First-principles data

According to DLPNO-CCSD(T)/CBS//B3LYP-D4 plus ωB97M-V/SMD solvation, the aqueous cleavage of the Ge-H bond of GeH(SiH3)(OH)-H (a cluster model of SiGe) by HF2⁻ (3 further explicit waters, etchant at 1 mol/L, associative path) (remark: this method missed its lab check; ωB97M-V's barriers for Ge and SiGe are far above those from measured etch rates) has a Gibbs energy barrier at 25 °C (largest rise from the reactants or any minimum reached first) of 132.9 kJ/mol and a log10 of the Eyring rate per bond in s⁻¹ (25 °C, 1 mol/L of etchant) of -10.5.